First-principles data

| Compound | Symmetry | Case | Theory | Remark | Result |
|---|---|---|---|---|---|
| β-SiC | - | Rh$_\text{Si}$ defect, 3C polytype, charge -1, spin 1, about Cs symmetry, nucleus: C with 4 Si at 1.87 to 1.89 Å, 4.78 Å from the atom with the most spin, mean of 4 alike | r2SCAN on HSE06 geometries | the ground state is unsure | net spin on the atom (in its Voronoi cell) 0.019 electrons |
| monoclinic HfO2 | P21/c | Mg on Hf's site next to Ta on Hf's site, charge -2, spin 1/2, about C1 symmetry, nucleus: Hf with 7 O at 2.05 to 2.24 Å, 3.43 Å from the atom with the most spin | HSE06 | - | net spin on the atom (in its Voronoi cell) 0.008 electrons; net s spin on the atom (in its PAW sphere) 0.001 electrons; net d spin on the atom (in its PAW sphere) 0.007 electrons |